crystal & case & functional & remark & activation barrier from the adsorbed state [eV] & transition-state level, with the zero of energy at the separated reactants [eV] \\
\hline
model SiOCH: methylated a-SiO$_2$, 2.8 Si-CH$_3$ nm⁻², 1.4 OH nm⁻² & reaction O-H* + PCl3 → O-PCl2* + HCl, 1.45 nm² of surface per supercell & rev-vdW-DF2//r²SCAN+rVV10 & r2SCAN+rVV10 missed its lab check on barriers; one patch of a glass that a learned potential made; the slab may have a lower form & 1.32 & 0.84 \\